Simulation summary

At the transition-state theory on r²SCAN+rVV10 level, the etch step (*O)3Si(CH3) + HCl(g) → (*O)2SiCl(CH3) + *OH (HCl breaking the Si-O back bond) on (101)-oriented α-cristobalite SiO2 with 4.9 single surface silanol groups per square nanometer (simulation box with 1.63 nm² in-plane area) (remark: this method missed its lab check on barriers) shows a decadic logarithm of the barrier-crossing frequency per vacant site in s⁻¹ from the gas at 1 Torr and 25 °C of -21.6, a decadic logarithm of the barrier-crossing frequency per vacant site in s⁻¹ from the gas at 1 Torr and 250 °C of -11.4, a decadic logarithm of the barrier-crossing frequency per vacant site in s⁻¹ from the gas at 1 Torr and 600 °C of -5.9, a log10 of the elementary-step rate constant in s⁻¹ from the adsorbed state at T = 25 °C of -19.3, a log10 of the elementary-step rate constant in s⁻¹ from the adsorbed state at T = 250 °C of -6.0 and a log10 of the elementary-step rate constant in s⁻¹ from the adsorbed state at T = 600 °C of 1.1.

At the transition-state theory on r²SCAN+rVV10 level, the reaction Si3H8(g) + H* → SiH3* + Si2H6(g) (exchange with a surface group; the molecule's Si atom gives one of its own H atoms to the leaving group, and takes the surface's) at a surface Si atom on H-terminated Si(001)-(2×1) under −3.0% biaxial strain (slab model with a 2.22 nm² lateral cell) (remark: not checked against measurements; a higher saddle may lie on the way; a lower path may exist) shows a log10 of the number of barrier crossings per second per free site from the gas at 1 Torr, 400 °C of -10.4, a log10 of the number of barrier crossings per second per free site from the gas at 1 Torr, 600 °C of -7.6, a log10 of the number of barrier crossings per second per free site from the gas at 1 Torr, 800 °C of -5.8, a log10 of the number of barrier crossings per second per free site from the gas at 1 Torr, 1000 °C of -4.6, a log10 k_ads→TS (k in s⁻¹) at 400 °C of -1.0 and a log10 k_ads→TS (k in s⁻¹) at 600 °C of 2.2.

At the transition-state theory on rev-vdW-DF2//r²SCAN+rVV10 level, the reaction SiH2Cl2(g) → SiHCl2* + H* (dissociative adsorption) at the two atoms of one dimer (bare Ge and bare Ge) on clean Si(001)-2×1, with its top layer of Ge (2.36 nm² cell) (remark: r2SCAN+rVV10 missed its lab check on barriers) shows a log10 of the number of barrier crossings per second per free site from the gas at 1 Torr, 400 °C of -0.4, a log10 of the number of barrier crossings per second per free site from the gas at 1 Torr, 600 °C of 0.1, a log10 of the number of barrier crossings per second per free site from the gas at 1 Torr, 800 °C of 0.5, a log10 of the number of barrier crossings per second per free site from the gas at 1 Torr, 1000 °C of 0.7, a log10 k_ads→TS (k in s⁻¹) at 400 °C of 7.5 and a log10 k_ads→TS (k in s⁻¹) at 600 °C of 8.5.

According to transition-state theory on r²SCAN+rVV10, the etch step (*Ge)SiHF2 + HCl(g) → *GeH + SiHClF2(g) (HCl breaking the last Si-Ge back bond) on Ge(111) with a single hydrogen atom chemisorbed on each first-layer germanium atom (simulation box with 1.25 nm² in-plane area) (remark: this method missed its lab check on barriers) has a decadic logarithm of the barrier-crossing frequency per vacant site in s⁻¹ from the gas at 1 Torr and 25 °C of -14.7, a decadic logarithm of the barrier-crossing frequency per vacant site in s⁻¹ from the gas at 1 Torr and 250 °C of -7.5, a decadic logarithm of the barrier-crossing frequency per vacant site in s⁻¹ from the gas at 1 Torr and 600 °C of -3.5, a log10 of the elementary-step rate constant in s⁻¹ from the adsorbed state at T = 25 °C of -8.3 and a log10 of the elementary-step rate constant in s⁻¹ from the adsorbed state at T = 250 °C of 0.0.

At the transition-state theory on ωB97M-V//r²SCAN+rVV10 with a CCSD(T) cluster correction level, the reaction N-Zr(C5H5)(NMe2)2* + NH3 → N-Zr(C5H5)(NH2)(NMe2)* + HNMe2 (co-reactant's ligand exchange; following N-H* + ZrCp(NMe2)3 → N-Zr(C5H5)(NMe2)2* + HNMe2; the grafted Zr is bonded to one NH of the surface) on beta-Si3N4 (0001) surface, 6.0 NH2/nm² + 6.0 NH/nm² (slab model with a 1.50 nm² lateral cell) (remark: r2SCAN+rVV10 missed its lab check on barriers) shows a log10 of the number of barrier crossings per second per free site from the gas at 1 Torr, 100 °C of -3.8, a log10 of the number of barrier crossings per second per free site from the gas at 1 Torr, 200 °C of -2.5, a log10 of the number of barrier crossings per second per free site from the gas at 1 Torr, 300 °C of -1.7, a log10 of the number of barrier crossings per second per free site from the gas at 1 Torr, 400 °C of -1.1, a log10 k_ads→TS (k in s⁻¹) at 100 °C of 3.8 and a log10 k_ads→TS (k in s⁻¹) at 200 °C of 5.8.

According to transition-state theory on HSE06-D3(BJ)//r²SCAN+rVV10, the etch step *HfF4 + HF(g) → *HfF4-F + H (on 1 O) (HF splitting its H-F bond) on fluorinated monoclinic HfO2(-111) surface at a F coverage of 18.3 nm⁻² (initial Hf site coordination: 3 O at 1.96/1.98/2.22 Å + 4 F at 2.01/2.05/2.14/2.34 Å, A_cell = 1.31 nm²) (remark: not checked against measurements; the surface is metastable, as it has a lower form) has a common logarithm of the reaction frequency per free site in s⁻¹ at 250 °C, gas supplied at 1 Torr of -4.5, a common logarithm of the reaction frequency per free site in s⁻¹ at 600 °C, gas supplied at 1 Torr of -1.8, a log10 k_ads→TS (s⁻¹) at 25 °C, adsorbed state as reactant of -10.1, a log10 k_ads→TS (s⁻¹) at 250 °C, adsorbed state as reactant of -0.3 and a log10 k_ads→TS (s⁻¹) at 600 °C, adsorbed state as reactant of 4.9.

At the transition-state theory on RPBE//r²SCAN+rVV10 level, the reaction H(g) + H* → H2(g) (abstraction by a radical) at a surface C atom on hydrogen-covered 4H-SiC(000-1) (slab model with a 0.98 nm² lateral cell) (remark: r2SCAN+rVV10 missed its lab check on barriers) shows a log10 of the number of barrier crossings per second per free site from the gas at 1 Torr, 1100 °C of 5.4.

At the transition-state theory on rev-vdW-DF2//r²SCAN+rVV10 level, the reaction O-Zr(C5H5)(NMe2)2* + O3 → O-Zr(NMe2)2(C5H5O3)* (oxidant's insertion; following O-H* + ZrCp(NMe2)3 → O-Zr(C5H5)(NMe2)2* + HNMe2; the grafted Zr is bonded to two O of the surface) on hydroxylated m-ZrO2(-111), OH_br density = 4.5 nm⁻² (br = bridging) (slab model with a 1.33 nm² lateral cell) (remark: not checked against measurements; a higher saddle may lie on the way; one determinant describes ozone poorly) shows a log10 of the number of barrier crossings per second per free site from the gas at 1 Torr, 200 °C of 1.2, a log10 of the number of barrier crossings per second per free site from the gas at 1 Torr, 300 °C of 1.3 and a log10 of the number of barrier crossings per second per free site from the gas at 1 Torr, 400 °C of 1.4.

At the transition-state theory on RPBE//r²SCAN+rVV10 level, the reaction N-AlEt2* + H → N-AlEt(CH2CH2)* + H2 (hydrogen abstraction by a radical; following N-H* + AlEt3 → N-AlEt2* + C2H6; the grafted Al is bonded to one N and one NH2 of the surface) on AlN(10-10), with one NH2 on each top Al and one H on each top N (0.93 nm² cell) (remark: not checked against measurements) shows a log10 of the number of barrier crossings per second per free site from the gas at 1 Torr and 100 °C of 5.7, a log10 of the number of barrier crossings per second per free site from the gas at 1 Torr and 200 °C of 5.7 and a log10 of the number of barrier crossings per second per free site from the gas at 1 Torr and 300 °C of 5.7.